Calculations on Cu2Hg4Al2Te3Se5 [Pm] with r2SCAN meta-GGA yield an energy of mixing from CuHg2AlTe4 and CuHg2AlSe4 in the Pmn21 structure of 21.69 meV/atom.